Task: estimate the r2SCAN meta-GGA result for a Na_Ta center in Ta2AlC in P6_3/mmc.
Answer: magnetic moment on the Na atom 0 Bohr magnetons, relaxation volume 4.7 Å^3, d_min(Na-C) 2.33 Å and d_min(Na-Al) 2.78 Å